Computed values

[r2SCAN] amorphous InGaZnO4 of low density (5.24 g/cm³), 10 non-hydroxyl O atoms (those within 4 Å of the defect) at interstitial H (charge +1; as a hydroxyl; nearest metals Ga at 2.4 Å, Zn at 2.7 Å, Zn at 2.9 Å, Zn at 2.9 Å and Ga at 3.1 Å) (remark: not checked against measurements; a learned potential made the glass; without the cell's charged background, about 0.2 eV higher per unit of positive charge): mean initial-state O 1s binding-energy shift (relative to the same atoms without the defect) = 0.10 eV
[transition-state theory on optB88-vdW//r2SCAN+rVV10] amorphous Si3N4, surface groups: 4.3 NH2/nm² + 4.3 NH/nm², tetrakis(dimethylamido)hafnium adsorbed on a full inhibitor layer of butylamine (bound by BuNH2 → C4H11N*; 1.7 per nm²), less one molecule per cell,, simulation cell cross-section 1.16 nm² (remark: not checked against measurements; one patch of a glass that a learned potential made; the slab has a lower form; with estimated vibrations): Arrhenius activation energy of molecular desorption (250 °C) = 1.60 eV, log10 of the rate constant of molecular desorption in s⁻¹ (150 °C) = 4.7, log10 of the rate constant of molecular desorption in s⁻¹ (250 °C) = 8.4, log10 of the rate constant of molecular desorption in s⁻¹ (350 °C) = 10.8
[HSE06-D3//r2SCAN+rVV10] SiMe3(NMe2) adsorbed on a free monolayer of WSe2, coverage 0.66 per nm², intact (remark: not checked against measurements): adsorption energy (negative if bound) = -0.82 eV
[transition-state theory on CCSD(T)//PBE0-D3(BJ)] the gas-phase reaction ZnMe2 + H2S → ZnMe(SH) + CH4 (remark: not checked against measurements; the barrier from the reactants' complex may be much higher): log10 of the rate per molecule in s⁻¹ under 100 Pa of the co-reactant (200 °C) = -5.6, log10 of the rate per molecule in s⁻¹ under 100 Pa of the co-reactant (300 °C) = -4.0, log10 of the rate per molecule in s⁻¹ under 100 Pa of the co-reactant (400 °C) = -2.8
[r2SCAN+rVV10] a-SiO2 with a surface OH coverage of 4.1 per nm², reaction O-H* + Ru(chd)(CO)3 → O-Ru(CO)3(chd·H)* (Ru(chd)(CO)3 = tricarbonyl(1,3-cyclohexadiene)ruthenium) at a full inhibitor layer of acetic acid (bound by AcOH + OH* → C2H3O2* + H2O; 3.4 per nm²), simulation cell cross-section 1.45 nm² (remark: one patch of a glass that a learned potential made; the slab has a lower form): Bader charge of the reacting O atom at the transition state = -1.46 e, Bader charge of the reacting H atom at the transition state = 0.40 e, Bader charge of the reacting Ru atom at the transition state = 0.95 e, Bader charge of the reacting C atom at the transition state = -0.28 e
[rev-vdW-DF2] the reaction RuH2(PF3)4* + H* → RuH(PF3)4* + H2* on Al-terminated RuAl(100): Ru-H distance in the transition state (breaking bond) = 1.73 Å, H-H distance in the transition state (forming bond) = 1.40 Å, magnitude of the transition state's imaginary frequency (rigid slab) = 47 cm-1, net Bader charge on the adsorbate in the transition state = -1.09 e, zero-point correction to the forward barrier = -0.05 eV
[r2SCAN] diffusion of the pair of substitutional Ge and a vacancy on Si sites in bulk diamond-cubic Si, charge 0 (remark: not checked against measurements): migration barrier = 0.52 eV
[transition-state theory on rev-vdW-DF2//r2SCAN+rVV10] clean (001) surface of C54-type TiSi2, MoCl5 adsorbed on a full inhibitor layer of butanethiol (bound by BuSH → C4H9S* + H*; 5.1 per nm²), less one molecule per cell,, simulation cell cross-section 1.57 nm² (remark: not checked against measurements; the slab has a lower form; with estimated vibrations): Arrhenius activation energy of molecular desorption (400 °C) = 1.57 eV, log10 of the rate constant of molecular desorption in s⁻¹ (250 °C) = 2.3, log10 of the rate constant of molecular desorption in s⁻¹ (400 °C) = 5.7, log10 of the rate constant of molecular desorption in s⁻¹ (550 °C) = 7.8
[r2SCAN+rVV10] cerium-doped HfO2 in the polar Pca2_1 phase, Ce on 6.25% of cation sites, fully relaxed Hf30Ce2O64 supercell, one special quasi-random structure: effective coordination number of Ce = 6.7, mean bond length of Ce = 2.260 Å, effective coordination number of Hf = 6.8, mean bond length of Hf = 2.134 Å, effective coordination number of O = 3.4, mean bond length of O = 2.138 Å
[HSE06 on r2SCAN geometries] InAs (indium(III) arsenide) (space group F-43m), Ge substituting for As at the (110) antiphase boundary, after shear displacement parallel to the boundary plane, starting from the ideal structure, defect charge q = -1 (remark: not checked against measurements; the reference site may not be converged): segregation energy (on the site nearest the fault plane, negative if bound) = -0.383 eV
[HSE06] a stack of HfO2/SiO2 on Si(110), interface 1, the upper (110) face of Si against SiO2 (remark: one small model of the interface; this method missed its lab check): valence band offset (VBM of Si less that of amorphous SiO2) = 3.54 eV, conduction band offset (CBM of amorphous SiO2 less that of Si) = 2.81 eV
[rev-vdW-DF2] Pt(CH3C(O)CHC(CH2)O) adspecies on (111)-oriented Pt (remark: this method missed its lab check): formation energy (against Pt(s), CH4(g), H2O(g) and H2(g)) = 5.64 eV
[HISS] N on O's site in amorphous In-Zn oxide (In:Zn = 1:5), at an O site originally bonded to Zn at 1.95 Å, Zn at 1.96 Å, Zn at 1.96 Å, Zn at 2.01 Å (remark: a learned potential made the glass; not checked against measurements, and a related check on crystals missed; one site in one model): reaction energy of filling the O vacancy (negative if favourable) (from ½N2, charge 0 when empty and -1 when filled, Fermi level at the conduction band minimum) = -0.36 eV, reaction energy of filling the O vacancy (negative if favourable) (from ½N2, charge +2 when empty and -1 when filled, Fermi level at the conduction band minimum) = -0.14 eV
[HSE06-D3(BJ) on r2SCAN+rVV10 geometries] AbC AcB structure of the antiparallel (AP) bilayer with PtSe2 above ZrS2, stacking sequence read from the bottom up, capital letters denote anions, lattice-matched by strain (remark: not checked against measurements): electrostatic potential step (vacuum above minus below) = -16.4 mV
[r2SCAN + Boltzmann transport with a constant mean free path] LuNiAl4 (space group Cmcm), r2SCAN structure, axes a < c < b (remark: not checked against measurements): transverse orbital magnetoresistance Δρ/ρ (averaged over three axes, with field times mean free path at 100 T nm) = 2.5 %, transverse orbital magnetoresistance Δρ/ρ (averaged over three axes, with field times mean free path at 1000 T nm) = 52 %, longitudinal orbital magnetoresistance Δρ/ρ (averaged over three axes, with field times mean free path at 100 T nm) = 1.7 %, longitudinal orbital magnetoresistance Δρ/ρ (averaged over three axes, with field times mean free path at 1000 T nm) = 26 %
[r2SCAN ΔSCF on HSE06 geometries] 4H-SiC with a nitrided SiO2 dielectric on its polar faces, C atom (bonded to 3 Si at 1.98 to 2.00 Å; 0.0 Å from the defect's centre; 0.4 Å into the amorphous SiO2 from the interface at the Si face (0001) of 4H-SiC) at a C dangling bond (backed by three Si, a C adatom over a second-layer C) (charge 0; spin moment 1 μB; 0.4 Å into the amorphous SiO2 from the interface at the Si face (0001) of 4H-SiC) in a stack (remark: atoms' shifts narrowly missed their lab check; one small model of the interface; the mean of any spin-split line): core-level C 1s binding-energy shift (relative to the same atom without the defect) = -0.05 eV
[r2SCAN] oxygen vacancy (V_O) close to the interface between amorphous Al2O3 and amorphous InGa3Zn2O8, distance to interface 1 = 1.9 Å, in a-Al2O3, nearest neighbors 2 × Al, 1 × Ga (remark: one site in one model; one charge is only metastable; a nearby site is lower; a lower state of another sort isn't counted; a lower structure may be missing; the same calculation in HSE06 missed its lab check): transition level above valence band of amorphous InGa3Zn2O8 (+2/+1) = 2.51 eV, transition level above valence band of amorphous InGa3Zn2O8 (+2/0) = 2.32 eV
[r2SCAN ΔSCF on r2SCAN+rVV10 geometries] surface-hydroxylated m-HfO2(-111) (2.3 OH_t and 2.3 OH_br per nm²), surface Hf atom (bonded to 6 O and H, and to C of the adsorbate; 1.6 Å below the adsorbate-free surface's top heavy atom) beside intact adsorbed ZnEt2, 0.76 nm⁻² coverage (remark: its lab check passed, but had no case like this; less sure for a transition metal in a compound): core-level Hf 4f7/2 binding-energy shift (relative to the substrate's own line) = 0.07 eV, initial-state part of the Hf 4f7/2 shift (relative to the substrate's own line) = 0.09 eV, final-state (screening) part of the Hf 4f7/2 shift (relative to the substrate's own line) = -0.02 eV
[PBEsol ΔSCF on r2SCAN+rVV10 geometries] bare Mo(110) surface, F atom (bonded to Mo; one of 2 alike) of intact adsorbed MoF6, 0.89 nm⁻² coverage (remark: its lab check passed, but had no case like this; at best metastable, as a reacted form is lower; a charge-transfer final state, so the main line may lie higher): core-level F 1s binding energy (from the Fermi level, calibrated to one measured line) = 684.07 eV
[TASK on r2SCAN geometries] Te-substituted GaN (P63mc, N-site dopant fraction 2.78%, dopant concentration 1.2×10²¹ cm⁻³), periodic dopants in the neutral charge state, lattice vectors of the r2SCAN-relaxed undoped host, spin-orbit effects omitted (remark: not checked against measurements; the valence band edge is ill-defined): theoretical mean energy of the impurity band in the gap (above the valence band edge) = 0.09 eV, theoretical bottom of the impurity band in the gap (above the valence band edge) = -0.05 eV, theoretical top of the impurity band in the gap (above the valence band edge) = 0.29 eV, filling of the impurity band in the gap = 100 %, share on Te of the impurity band in the gap = 25 %, share on Te's neighbors of the impurity band in the gap = 9 %
[r2SCAN] monoclinic zirconium oxide, F-Si pair (F_O–Si_Zr), defect charge +1, O site with CN = 3, host d(O–Zr) = 2.05–2.16 Å: Bader charge of O (one atom 3.8 Å from the defect's centre, the lower in value of 2 sorts there) = -1.36 e, Bader charge of O (mean over 2 atoms 3.8 Å from the defect's centre, the higher in value of 2 sorts there) = -1.30 e, Bader charge of Zr (one atom 3.9 Å from the defect's centre) = 2.67 e, Bader charge of O (one atom 4.2 Å from the defect's centre) = -1.35 e
[r2SCAN] hexagonal wurtzite ZnO having Li on 8.33% of its cation sites and compensating vacancies on 4.17% of its O sites, fully relaxed Zn44Li4O46 supercell, one special quasi-random structure (remark: not checked against measurements): longitudinal sound speed along c at open circuit = 6.22 km/s
[harmonic transition-state theory on optB88-vdW//rev-vdW-DF2] Co(C2H5)Cl(ads) → CoCl(ads) + C2H5(ads) on Co(0001) (remark: the same calculation in rev-vdW-DF2 missed its lab check on barriers): log10 of the forward rate constant in s⁻¹ (200 °C) = 7.6, log10 of the forward rate constant in s⁻¹ (300 °C) = 8.6, log10 of the forward rate constant in s⁻¹ (400 °C) = 9.2, log10 of the backward rate constant in s⁻¹ (300 °C, per site at unit coverages) = 10.6
[r2SCAN] Σ9 (110) twist grain boundary in fcc Ir (remark: not checked against measurements): work of separation to the crystal's plain, relaxed faces = 4.28 J/m², work of cleaving the perfect crystal on the boundary's planes = 6.31 J/m²
[scalar-relativistic r2SCAN] Mg + La system (two neutral atoms in free space), unrestricted formalism, lowest electronic state obtained: expectation value of S² (0.25 Å apart) = 3.75, expectation value of S² (0.3 Å apart) = 3.76, expectation value of S² (0.35 Å apart) = 3.76, expectation value of S² (0.4 Å apart) = 3.76, expectation value of S² (0.45 Å apart) = 0.77, expectation value of S² (0.5 Å apart) = 0.77
[r2SCAN+rVV10] one Sb atom on a free-standing 1H-WSe2 sheet with a WSe3 vacancy complex cut from the top side, three Se neighbours of the missing W being absent, transition state for permeation through the layer: deformation energy of the sheet = 1.90 eV
[DD-RSH-CAM] cubic aluminum arsenide, K-on-Al substitution (K_Al) (remark: not converged with the cell's size; a less sure level): transition level above valence band (+1/0) = 0.53 eV, transition level below conduction band (+1/0) = 1.71 eV
[r2SCAN-D4//ωB97X-D3(BJ)] reactant complex of the gas-phase reaction HN(CH3)2 + Si(O)(OSiH3)2 → Si(OH)(OSiH3)2(N(CH3)2), singlet; second reactant: a molecular model of a silanone, which is an Si=O; surface modeled: silica (remark: not checked against measurements): enthalpy at 298 K relative to the separated reactants = -170.6 kJ/mol
[PBEsol + Boltzmann transport with electron-phonon scattering] BaGe (barium monogermanide) (space group Cmcm), cell edges c, a, b in order of increasing length (remark: the same calculation in r2SCAN missed its lab check on Hall coefficients for a constant mean free path; so anisotropic that a polycrystal's value can lie far from the mean): ordinary weak-field Hall coefficient at 295 K (negative if electron-like) (field along a) = -33.5 ×10⁻¹⁰ m³/C, ordinary weak-field Hall coefficient at 295 K (negative if electron-like) (field along b) = 1.66 ×10⁻¹⁰ m³/C, ordinary weak-field Hall coefficient at 295 K (negative if electron-like) (field along c) = -22.9 ×10⁻¹⁰ m³/C, ordinary weak-field Hall coefficient at 295 K (negative if electron-like) (averaged over directions) = -18.2 ×10⁻¹⁰ m³/C, phonon-limited Hall mobility at 295 K (from the means over directions) = 28 cm²/(V s)
[PBE0-D3(BJ)] gaseous Mg(dmap)2, dmap: 1-dimethylamino-2-propoxo: dipole moment = 4.11 D, HOMO energy = -6.13 eV, theoretical HOMO-LUMO gap = 5.74 eV, zero-point energy = 905.1 kJ/mol, standard entropy at 298 K = 568 J/(mol K), harmonic wavenumber of the strongest infrared band = 3003 cm-1
[rev-vdW-DF2] Ru(CH3)(CO)2 adsorbed on the Ru(0001) surface: net Bader charge on the adsorbate = -0.84 e, work function change on adsorption (one adsorbate per 1.02 nm²) = 0.00 eV, highest harmonic wavenumber of the adsorbate = 3057 cm-1
[r2SCAN] non-crystalline Ga-Zn oxide of metal composition Ga:Zn = 5:1, O atom (bonded to 2 Ga and 1 Zn; 3.87 Å from the defect) at an O vacancy (charge 0; the missing O was bonded to 3 Ga; nearest metals Ga at 1.6 Å, Ga at 1.6 Å, Ga at 2.3 Å, Ga at 3.3 Å and Ga at 3.7 Å) (remark: such values missed their lab check; a learned potential made the glass): quadrupole coupling C_Q of ¹⁷O = 4.21 MHz, field-gradient asymmetry η = 0.87